First-principles data

- aqueous-phase H3O⁺-promoted hydrolysis of the Si–O linkage in Si(OCH2CH3)3-OCH2CH3, with 3 extra explicit water molecules and 1 M etchant, via an associative route other than the lowest route identified: r2SCAN-D4/SMD//B3LYP-D4 (remark: this method missed its lab check; probably too high, as the hydronium must stay beside the bond) Gibbs energy of activation at 25 °C taken as the largest increase from the reactants or any preceding minimum 81.1 kJ mol⁻¹
- the aqueous cleavage of the Si-Si bond of Si(OH)-Si under the dimer of a nine-atom cage cut from Si(100) and capped with H (a cluster model of silicon) by HF, 3 further explicit waters, etchant at 1 mol/L, associative path: ωB97M-V/C-PCM//B3LYP-D4 (remark: this method missed its lab check) Gibbs energy of activation at 25 °C taken as the largest increase from the reactants or any preceding minimum 85.7 kJ mol⁻¹, log₁₀(k_TST/s⁻¹) per bond (25 °C, [etchant] = 1 M) -2.2
- W–O bond cleavage in WO2(OH)-OWO2OH (a cluster model of WO3) by HF2⁻ in aqueous solution, microsolvated by 3 extra waters, 1 mol/L etchant, metal binds the entering ligand first: ωB97M-V/SMD//B3LYP-D4 (remark: this method missed its lab check; rough, as its top isn't a saddle; the metal has fewer neighbors than in many solids, so may react far more easily than its film; the metal may hold too few waters; ωB97M-V's barriers on metals are below measured ones; forms with a further bridge, which can be much lower, were left out) Gibbs energy of activation at 25 °C taken as the largest increase from the reactants or any preceding minimum 36.6 kJ mol⁻¹, log₁₀(k_TST/s⁻¹) per bond (25 °C, [etchant] = 1 M) 6.4
- attack of HF2⁻, accompanied by NH4⁺, that cleaves the Si–Ge bond of Si(GeH3)(OH)2-GeH3 (a molecular model of SiGe) in water, 3 additional explicit water molecules, 1 M preassociated etchant, associative pathway: r2SCAN-D4/SMD//B3LYP-D4 (remark: this method missed its lab check; ωB97M-V's barriers for Ge and SiGe are far above those from measured etch rates) Gibbs energy of activation at 25 °C taken as the largest increase from the reactants or any preceding minimum 40.1 kJ mol⁻¹, per-bond log10 TST rate (rate in s⁻¹) for 1 M preassociated etchant at T = 25 °C 5.8
- aqueous reaction SiF3-NHSiH3 + H3PO4 + H3O⁺ (Si–N cleavage, silicon nitride cluster model), associative alternative to the most favorable pathway found, 1 M etchant as a preformed complex, 3 added explicit waters: r2SCAN-D4/SMD//B3LYP-D4 (remark: this method missed its lab check; ωB97M-V's Si-N barriers are far below those from measured etch rates) Gibbs energy of activation at 25 °C taken as the largest increase from the reactants or any preceding minimum 55.6 kJ mol⁻¹
- Si–O bond cleavage in SiF3-OSiH3 (a cluster model of SiO2) by NH2O⁻ in aqueous solution, explicit solvation by 3 further H2O, 1 mol dm⁻³ etchant, by an associative mechanism: ωB97M-V/C-PCM//B3LYP-D4 (remark: this method missed its lab check) Gibbs energy of activation at 25 °C taken as the largest increase from the reactants or any preceding minimum 61.1 kJ mol⁻¹, log₁₀(k_TST/s⁻¹) per bond (25 °C, [etchant] = 1 M) 2.1
- aqueous cleavage of the Si-O bond of SiH-O at a corner of the cage Si4O6, whose other corners bear H (a cluster model of hydrogen silsesquioxane) by OH⁻, explicit solvation by 3 further H2O, 1 mol dm⁻³ etchant, by an associative mechanism: r2SCAN-D4/SMD//B3LYP-D4 (remark: this method missed its lab check; rough, as its top isn't a saddle) Gibbs energy of activation at 25 °C taken as the largest increase from the reactants or any preceding minimum 40.2 kJ mol⁻¹, log₁₀(k_TST/s⁻¹) per bond (25 °C, [etchant] = 1 M) 5.8
- the aqueous cleavage of the Si-O bond of Si(OH)2F-OH by HF2⁻, 3 further explicit waters, etchant at 1 mol/L, associative path: DLPNO-CCSD(T)/CBS//B3LYP-D4 plus ωB97M-V/SMD solvation (remark: this method missed its lab check) Gibbs energy of activation at 25 °C taken as the largest increase from the reactants or any preceding minimum 35.6 kJ mol⁻¹, log₁₀(k_TST/s⁻¹) per bond (25 °C, [etchant] = 1 M) 6.5
- aqueous cleavage of the Si-O bond of SiF3-OSO2OH (a cluster model of SiO2 in sulfuric acid) by HF with H3O⁺, 3 additional explicit water molecules, 1 M preassociated etchant, associative pathway: ωB97M-V/C-PCM//B3LYP-D4 (remark: this method missed its lab check) Gibbs energy of activation at 25 °C taken as the largest increase from the reactants or any preceding minimum 49.6 kJ mol⁻¹, per-bond log10 TST rate (rate in s⁻¹) for 1 M preassociated etchant at T = 25 °C 4.1
- Si-C bond-breaking step in the aqueous etch of Si(OH)3-CH3 (cluster model of an organosilicate low-k dielectric) by water aided by ethylenediamine, explicit solvation by 3 further H2O, 1 mol dm⁻³ etchant, by an associative mechanism: r2SCAN-D4/SMD//B3LYP-D4 (remark: this method missed its lab check) Gibbs energy of activation at 25 °C taken as the largest increase from the reactants or any preceding minimum 145.3 kJ mol⁻¹, log₁₀(k_TST/s⁻¹) per bond (25 °C, [etchant] = 1 M) -12.7
- breaking of the Si-O bond in a cluster model of SiO2, Si(OSiH3)(OH)2-OH, on reaction with F⁻ in the aqueous phase, explicit solvation by 3 further H2O, 1 mol dm⁻³ etchant, by an associative mechanism: ωB97M-V/SMD//B3LYP-D4 (remark: this method missed its lab check) Gibbs energy of activation at 25 °C taken as the largest increase from the reactants or any preceding minimum 78.6 kJ mol⁻¹, log₁₀(k_TST/s⁻¹) per bond (25 °C, [etchant] = 1 M) -1.0, decimal logarithm of the second-order Eyring rate coefficient per bond in dm³ mol⁻¹ s⁻¹ at 25 °C and infinite dilution -1.0
- the aqueous cleavage of the Si-H bond of SiH(SiH3)2-H (a cluster model of silicon) by water (helped by H3PO4), 3 further explicit waters, etchant at 1 mol/L, direct path with no adduct: ωB97M-V/SMD//B3LYP-D4 (remark: this method missed its lab check) Gibbs energy of activation at 25 °C taken as the largest increase from the reactants or any preceding minimum 133.8 kJ mol⁻¹, log₁₀(k_TST/s⁻¹) per bond (25 °C, [etchant] = 1 M) -10.7, decimal logarithm of the second-order Eyring rate coefficient per bond in dm³ mol⁻¹ s⁻¹ at 25 °C and infinite dilution -10.7